LaYNi2Te5 [P4mm] / r²SCAN+rVV10 / theoretical density: 6.97 g cm⁻³ / energy above the convex hull of competing phases: 270 meV atom⁻¹ / E_coh: 4.25 eV atom⁻¹ / D(EF): 0.36 per eV per atom
AlAg3P2 [P2] / r²SCAN+rVV10 / theoretical density: 6.12 g cm⁻³ / energy above the convex hull of competing phases: 89 meV atom⁻¹ / E_coh: 3.56 eV atom⁻¹ / D(EF): 0.15 per eV per atom